{"compound": "CaPd2Si2", "space_group": "I4/mmm", "system": "(112) surface, sites: 2", "method": "the study of adsorption in the RPA (on RPBE's orbitals and structures)", "energy of H on one atom less that at its best other site, in the RPA [eV]": -0.41, "energy of CO on one atom less that at its best other site, in the RPA [eV]": -0.05}